Simulation summary

DFT-HSE06 run on beta-Ga₂O₃ (C2/m, monoclinic), vacant O site neighboring S incorporated on the O sublattice, at O sites with 3 Ga neighbors (average 1.91 Å) and 4 Ga neighbors (average 2.01 Å), spin moment 0 μB in the +2 charge state and 1 μB in the +1 charge state, with the +1 charge state in a metastable structure (remark: one charge is never the lowest (negative U); such values missed their lab check) finished: ΔE_rel at q = +2, initial geometry q = +1 = 1.01 eV, Huang–Rhys factor S for relaxation in charge state +2 from the geometry of charge state +1 = 29, effective phonon energy ħΩ in charge state +2, along the +2/+1 configuration coordinate = 29 meV, effective phonon energy ħΩ in charge state +1, along the +2/+1 configuration coordinate = 21 meV